formula  space group  system  theory  computed bandgap [eV]
orthorhombic Nb11Ta  Cmmm, no. 65  P = 3 GPa  OFR2  0.0
trigonal Sn2BO3Br  P321, no. 150  same cell size and shape as Pb2BO3Br  HSE06  3.6